Calculated properties

| crystal | symmetry | theory | result |
|---|---|---|---|
| F3 Fe1 O1 | No. 2 | r2SCAN+U+rVV10 | elastic constant (C44) 2.7 GPa; elastic constant (C55) 7.5 GPa; elastic constant (C66) 22.6 GPa; elastic constant (C14) -0.9 GPa; elastic constant (C15) 0.0 GPa; elastic constant (C16) 0.0 GPa |
| rubidium sodium cobalt oxide (RbNa$_{7}$Co$_{2}$O$_{6}$) | No. 12 | r2SCAN+U | elastic constant (C46) 2.6 GPa |
| SbS2 | P21 | r2SCAN+rVV10 | elastic constant (C11) 42.2 GPa; elastic constant (C12) 8.5 GPa; elastic constant (C13) 7.6 GPa; elastic constant (C22) 50.4 GPa; elastic constant (C23) 8.7 GPa; elastic constant (C33) 36.9 GPa |
| barium copper scandium selenide (BaCuScSe$_{3}$) | No. 11 | r2SCAN+rVV10 | elastic constant (C44) 31.7 GPa; elastic constant (C55) 26.7 GPa; elastic constant (C66) 44.3 GPa; elastic constant (C15) -7.4 GPa; elastic constant (C25) -2.0 GPa; elastic constant (C35) 2.5 GPa |
| C$_{12}$H$_{10}$Cl$_{2}$N$_{4}$Zn | No. 15 | r2SCAN+rVV10 | elastic constant (C44) 4.8 GPa; elastic constant (C55) 3.4 GPa; elastic constant (C66) 6.6 GPa; elastic constant (C15) -0.4 GPa; elastic constant (C25) 2.4 GPa; elastic constant (C35) 7.2 GPa |
| intermetallic WMoRuIr | No. 47 | DFT-r2SCAN | elastic constant (C11) 503 GPa; elastic constant (C12) 254 GPa; elastic constant (C13) 254 GPa; elastic constant (C22) 454 GPa; elastic constant (C23) 273 GPa; elastic constant (C33) 447 GPa |
| B3 Ba5 Br1 O9 | No. 20 | DFT-r2SCAN | elastic constant (C11) 123 GPa; elastic constant (C12) 42.9 GPa; elastic constant (C13) 51.0 GPa; elastic constant (C22) 89.0 GPa; elastic constant (C23) 50.6 GPa; elastic constant (C33) 90.2 GPa |
| lithium bismuth oxide (LiBiO$_{3}$) | No. 56 | DFT-r2SCAN | elastic constant (C44) 42.6 GPa; elastic constant (C55) 41.5 GPa; elastic constant (C66) 92.2 GPa |
| intermetallic Ag$_{4}$AuIn | No. 12 | DFT-r2SCAN | elastic constant (C46) 1.5 GPa |
| β-BiF$_{3}$ | - | DFT-r2SCAN | elastic constant (C44) 27.3 GPa; elastic constant (C55) 35.9 GPa; elastic constant (C66) 28.1 GPa |
| magnesium zinc iron oxide (MgZnFe$_{4}$O$_{8}$) | No. 160 | r2SCAN+U | elastic constant (C11) 306 GPa; elastic constant (C12) 133 GPa; elastic constant (C13) 118 GPa; elastic constant (C33) 301 GPa; elastic constant (C44) 68.5 GPa; elastic constant (C14) 17.4 GPa |
| MnV(PO4)2F2 | P-1 | r2SCAN+U | elastic constant (C45) 19.6 GPa; elastic constant (C46) -9.7 GPa; elastic constant (C56) -1.4 GPa |
| intermetallic Sc$_{4}$Rh$_{5}$Cu | No. 123 | DFT-r2SCAN | elastic constant (C11) 245 GPa; elastic constant (C12) 119 GPa; elastic constant (C13) 107 GPa; elastic constant (C33) 263 GPa; elastic constant (C44) 61.7 GPa; elastic constant (C66) 71.6 GPa |
| lanthanum silver tin germanide (LaAg$_{2}$SnGe) | No. 107 | DFT-r2SCAN | elastic constant (C11) 127 GPa; elastic constant (C12) 48.7 GPa; elastic constant (C13) 60.5 GPa; elastic constant (C33) 120 GPa; elastic constant (C44) 47.3 GPa; elastic constant (C66) 34.1 GPa |
| C$_{12}$H$_{19}$N$_{3}$O$_{2}$ | No. 2 | r2SCAN+rVV10 | elastic constant (C11) 22.7 GPa; elastic constant (C12) 5.1 GPa; elastic constant (C13) 6.3 GPa; elastic constant (C22) 27.5 GPa; elastic constant (C23) 9.4 GPa; elastic constant (C33) 26.8 GPa |
| CeNBr | P4/nmm | r2SCAN+rVV10 | elastic constant (C11) 161 GPa; elastic constant (C12) 49.3 GPa; elastic constant (C13) 29.1 GPa; elastic constant (C33) 23.9 GPa; elastic constant (C44) 27.4 GPa; elastic constant (C66) 70.1 GPa |
| CaY2ScAs4 | P2/m | DFT-r2SCAN | elastic constant (C11) 121 GPa; elastic constant (C12) 42.9 GPa; elastic constant (C13) 54.8 GPa; elastic constant (C22) 123 GPa; elastic constant (C23) 56.5 GPa; elastic constant (C33) 111 GPa |
| Y3MgIr3Zn2 | Amm2 | DFT-r2SCAN | elastic constant (C11) 155 GPa; elastic constant (C12) 98.9 GPa; elastic constant (C13) 96.3 GPa; elastic constant (C22) 160 GPa; elastic constant (C23) 76.7 GPa; elastic constant (C33) 162 GPa |
| B1 La1 S3 | No. 33 | DFT-r2SCAN | elastic constant (C44) 37.2 GPa; elastic constant (C55) 31.7 GPa; elastic constant (C66) 25.4 GPa |
| strontium gold silicide (Sr$_{3}$Au$_{4}$Si$_{4}$) | No. 71 | DFT-r2SCAN | elastic constant (C44) 38.3 GPa; elastic constant (C55) 40.4 GPa; elastic constant (C66) 30.5 GPa |
| TiFe4Si3 | P4/mmm | DFT-r2SCAN | elastic constant (C11) 488 GPa; elastic constant (C12) 159 GPa; elastic constant (C13) 143 GPa; elastic constant (C33) 508 GPa; elastic constant (C44) 163 GPa; elastic constant (C66) 188 GPa |
| intermetallic LaPd$_{2}$Ga | No. 62 | DFT-r2SCAN | elastic constant (C11) 118 GPa; elastic constant (C12) 89.6 GPa; elastic constant (C13) 80.8 GPa; elastic constant (C22) 168 GPa; elastic constant (C23) 79.2 GPa; elastic constant (C33) 127 GPa |
| Na4 O7 P2 | No. 19 | DFT-r2SCAN | elastic constant (C44) 27.7 GPa; elastic constant (C55) 15.0 GPa; elastic constant (C66) 26.2 GPa |
| O7 Pd1 S2 | No. 14 | DFT-r2SCAN | elastic constant (C44) 19.5 GPa; elastic constant (C55) 15.9 GPa; elastic constant (C66) 34.5 GPa; elastic constant (C15) 4.1 GPa; elastic constant (C25) 4.2 GPa; elastic constant (C35) -0.8 GPa |